At the DFT (r2SCAN) level, PrMg3 (Fm-3m) shows a colour CIELAB (L*) of 80, a colour CIELAB (a*) of -9, a colour CIELAB (b*) of 3 and a colour CIELAB (C*) of 9. At the DFT (r2SCAN) level, Ni2CuAl (P4/mmm) shows a shear modulus of 91.0 GPa, a Young's modulus of 235 GPa, a Poisson ratio of 0.29, a density of 7.71 g/cm³, a hydrostatic bulk modulus of 189 GPa and a universal anisotropy index of 1.6. At the DFT (r2SCAN) level, Zr3Zn5 (Cmcm, No. 63) shows an absorption of a small sphere in water (400 to 700 nm) of 19 μm²/μm³ and an absorption of a small sphere in water (700 to 1350 nm) of 5.2 μm²/μm³. At the r2SCAN+rVV10 level, Mo3Te2Se7Br10 (P-1, No. 2) shows an electron mass (at 10° from [01−1]) of 3.3 m_e, an electron mass (at 4° from [011]) of 3.8 m_e and an electron mass (at 4° from the normal to the bc plane) of 8.2 m_e. At the r2SCAN+rVV10 level, CaY2Se2S2 (P2/m, No. 10) shows a computed band gap of 1.81 eV. According to DFT (r2SCAN), BaNi3Si2 (P63/mmc, No. 194) has an elastic constant (C11) of 173 GPa, an elastic constant (C12) of 119 GPa, an elastic constant (C13) of 39.6 GPa, an elastic constant (C33) of 162 GPa and an elastic constant (C44) of 38.5 GPa. At the DFT (r2SCAN) level, Sc3SnO (P4/mbm, No. 127) shows a permittivity at 633 nm (ε1) of 1.6 and a permittivity at 633 nm (ε2) of 10. According to DFT (r2SCAN), ScCrAs2 (R-3m, No. 166) has a magnetic moment of 0.72 μB per atom.